Calculations on missing O atom near the interface of a GeO2 film on Ge(001) (4.8 Å from interface 1 in a-GeO2, coordinated by 2 Ge) with HSE06 hybrid DFT (remark: one site in one model; one charge is only metastable; not converged with the cell's size; this method missed its lab check) yield a vertical level above valence band of Ge (charge +2 to +1) of 0.58 eV, a relaxation energy after the vertical transition (charge +2 to +1) of 1.92 eV and a mass-weighted displacement ΔQ between the charge states (+2/+1) of 5.7 amu^½ Å.